Computed values

LiTa2N3 (Pmmn); r2SCAN; total magnetic moment per atom 0.00 Bohr magnetons per atom
half-Heusler MgPdSb (F-43m); r2SCAN+rVV10; total magnetic moment per atom 0.00 Bohr magnetons per atom
ZnGa<sub>2</sub>SiAs<sub>4</sub> (I-42m); HSE06; total magnetic moment per atom 0.00 Bohr magnetons per atom
SiSe<sub>2</sub> (C2/c); r2SCAN+D4; total magnetic moment per atom 0.00 Bohr magnetons per atom
ordered LiGa<sub>0.5</sub>Al<sub>0.5</sub>O<sub>2</sub> (R-3m); HSE06; total magnetic moment per atom 0.00 Bohr magnetons per atom
Zn<sub>6</sub>In<sub>2</sub>AlAs<sub>3</sub>Se<sub>6</sub> (Imm2); r2SCAN; total magnetic moment per atom 0.00 Bohr magnetons per atom
Al<sub>4</sub>SiC<sub>4</sub> (Pmmn); r2SCAN; total magnetic moment per atom 0.00 Bohr magnetons per atom
V5FeNi2 (P-4m2); r2SCAN; total magnetic moment per atom 0.00 Bohr magnetons per atom
CsAgHg<sub>2</sub>Si<sub>2</sub>Te<sub>6</sub> (P2/c); r2SCAN+rVV10; total magnetic moment per atom 0.00 Bohr magnetons per atom
K<sub>2</sub>Ba<sub>3</sub>Ag<sub>18</sub> (P6/mmm); r2SCAN+rVV10; total magnetic moment per atom 0.00 Bohr magnetons per atom
MgBe<sub>2</sub>N<sub>2</sub> (P6<sub>3</sub>/mmc); r2SCAN; total magnetic moment per atom 0.00 Bohr magnetons per atom
NbV<sub>3</sub>O<sub>10</sub> (Pmn2<sub>1</sub>); r2SCAN; total magnetic moment per atom 0.00 Bohr magnetons per atom
BaSn<sub>2</sub>Te<sub>2</sub> (P-3m1); r2SCAN+rVV10; total magnetic moment per atom 0.00 Bohr magnetons per atom
Ag<sub>2</sub>SiS<sub>3</sub> (P2<sub>1</sub>/c); HSE06; total magnetic moment per atom 0.00 Bohr magnetons per atom
Na<sub>2</sub>Zr<sub>6</sub>O<sub>6</sub>N<sub>3</sub> (P-31m); r2SCAN; total magnetic moment per atom 0.00 Bohr magnetons per atom
CuNiVO<sub>4</sub> (P4<sub>1</sub>22); r2SCAN+U; total magnetic moment per atom 0.29 Bohr magnetons per atom
Mg<sub>6</sub>PdTi<sub>5</sub>Br<sub>36</sub> (P321); HSEsol; total magnetic moment per atom 0.00 Bohr magnetons per atom
Na<sub>4</sub>Ca<sub>2</sub>GeSe<sub>2</sub> (P-3m1); r2SCAN; total magnetic moment per atom 0.00 Bohr magnetons per atom
Mo<sub>3</sub>Ir<sub>3</sub>Si (P6<sub>3</sub>/m); r2SCAN+rVV10; total magnetic moment per atom 0.00 Bohr magnetons per atom
K4BeAs2 (R-3m); r2SCAN+rVV10; total magnetic moment per atom 0.00 Bohr magnetons per atom
SrLa<sub>3</sub>MgCoO<sub>8</sub> (Cm); r2SCAN+U; total magnetic moment per atom 0.14 Bohr magnetons per atom
luzonite Ga<sub>0.75</sub>Al<sub>0.25</sub>As; r2SCAN+rVV10; total magnetic moment per atom 0.00 Bohr magnetons per atom
Y<sub>3</sub>ScS<sub>6</sub> (Ia-3); r2SCAN; total magnetic moment per atom 0.00 Bohr magnetons per atom
LiP<sub>3</sub>H<sub>2</sub> (Cc); HSEsol; total magnetic moment per atom 0.00 Bohr magnetons per atom